We ran SevenNet-0 (machine-learned potential) on AuAgCl5 (C2/m) (remark: doubtful: it relaxed to a cell whose proportions differ from the given one's by over 8%; without LO-TO splitting) and found that its highest zone-center phonon is 319 cm-1. We ran DFT-LDA on tin(II) bromide (SnBr$_2$) (Pnma) (remark: doubtful) and found that its hole mass (harmonic mean over directions) is 0.932 m_e. We ran rVV10 on W$_2$TiSe$_6$ (P$\bar{6}$m2) and found that its volume is 22.4 Å³/atom. When SeBr3 (Cm) (at 3 GPa) is calculated with sX-LDA, the computed smallest direct gap is 1.995 eV.